| crystal | case | theory | remark | result |
|---|---|---|---|---|
| nitrogen replacing silicon at the interface of C54 TiSi2(111) on Si(001) | incorporated dose: 1.12x10^14 at/cm2 | r²SCAN | another sort of site lies lower; the reference site may not be converged; an idealized interface; this method failed its lab check | segregation energy from bulk Si -2.49 eV; energy change on moving the dopant from bulk C54-phase TiSi2 to the interface -2.95 eV; dopant transfer energy from bulk Si to bulk C54-TiSi2 0.46 eV |
| Y_Ni substitutional defect at the interface between NiSi(001) and Si(001) | incorporated dose: 0.56x10^14 at/cm2 | r²SCAN | another sort of site lies lower; the contact is strongly strained; an idealized interface; this method failed its lab check | segregation energy from bulk NiSi -3.17 eV |